Calculated properties

1. tetragonal GaAgS2, +1.6% isotropic strain within the (100) plane: GLLB-SC computed direct band gap 2.252 eV [experimental value: unstrained GaAgS2 (chalcopyrite, I-42d): band gap = 2.7 eV (298 K)]